Mg2Sc2Ni intermetallic (space group Fmmm, orthorhombic) by MACE-MPA-0 (machine-learned potential) → volume per atom 20 A^3/atom